Computed values

As3PTe6 (Pm) by rSCAN (remark: doubtful: it includes the strain energy of another functional's geometry) -> enthalpy of mixing ΔH_mix from the R-3m end members As2Te3 and P2Te3 -4.881 meV/atom